HSE gives RuP₂O₆ (space group C2/c, No. 15) a theoretical smallest direct band-gap energy Eg,dir of 3.62 eV and a theoretical band gap with SOC of 3.57 eV.